First-principles data

ZnGeTeO6 in P312
functional: DFT-r2SCAN
ω_LO,max: 746 1/cm

Ag2W2O7 (silver ditungstate) in P-1, #2
functional: DFT-r2SCAN
ω_LO,max: 1003 1/cm

CsDyS2 in R-3m
functional: r2SCAN and r2SCAN+rVV10
ω_LO,max: 293 1/cm

C2H14F2Fe2N2O10S2 in P-1, #2
functional: r2SCAN+U+rVV10 and HSE06
ω_LO,max: 3634 1/cm

TlCu(SeO4)(OH) in P21/m, #11
functional: r2SCAN and HSE06
ω_LO,max: 3663 1/cm

Ta2VF12 in P-1
functional: r2SCAN+U+rVV10 and HSE06
ω_LO,max: 739 1/cm

ZnGeF6 in R-3
functional: DFT-r2SCAN
ω_LO,max: 690 1/cm

BaZnSnS4 in Fdd2
functional: r2SCAN and r2SCAN+rVV10
ω_LO,max: 392 1/cm

BaAl2Te4 in P4/nbm, #125
functional: r2SCAN and r2SCAN+rVV10
ω_LO,max: 367 1/cm

Ag3VTe4 in P-43m
functional: r2SCAN and r2SCAN+rVV10
ω_LO,max: 259 1/cm

Al3BC in P63/mmc, #194
functional: DFT-r2SCAN
ω_LO,max: 831 1/cm

MgHg2Te3 in Cmc21
functional: r2SCAN and r2SCAN+rVV10
ω_LO,max: 262 1/cm

LiV2O5 in Pmn21
functional: r2SCAN+U and HSE06
ω_LO,max: 1079 1/cm

monoclinic copper(II) fluoride in P21/c, #14
functional: PBEsol+U
ω_LO,max: 584 1/cm

BaAu2SiSe3S in P1, #1
functional: r2SCAN and r2SCAN+rVV10
ω_LO,max: 498 1/cm

K3Y(BO3)2 in Pnnm
functional: DFT-r2SCAN
ω_LO,max: 1338 1/cm

CsCl-type cesium bromide
functional: r2SCAN and r2SCAN+rVV10
ω_LO,max: 116 1/cm
lab value: zone-centre LO phonon 112 cm⁻¹ (infrared reflectivity oscillator fit)

KF·2H2O in Pmc21, #26
functional: r2SCAN and r2SCAN+rVV10
ω_LO,max: 3601 1/cm

TiSn2O4 in P42/mbc
functional: DFT-r2SCAN
ω_LO,max: 645 1/cm

K2CuTaSe4 in Fddd
functional: r2SCAN and r2SCAN+rVV10
ω_LO,max: 298 1/cm

La2(SeO3)3 (lanthanum selenite) in Pnma, #62
functional: DFT-r2SCAN
ω_LO,max: 862 1/cm

AgScZrS4 in Imma
functional: DFT-r2SCAN
ω_LO,max: 368 1/cm

InSb3F18 in P-3c1, #165
functional: r2SCAN and r2SCAN+rVV10
ω_LO,max: 727 1/cm

LiSrGaN2 in C2/m
functional: DFT-r2SCAN
ω_LO,max: 737 1/cm